r²SCAN+rVV10 predicts that the reaction Si2H6(g) + Cl* → SiH3* + SiH3Cl(g) (exchange with a surface group; the two bonds swap partners) at a surface Ge atom on (2×1) phase of Cl-covered Ge(001) (2.56 nm² slab cell) has an interatomic distance of the newly created Si-Ge bond in the reaction product of 2.39 Å.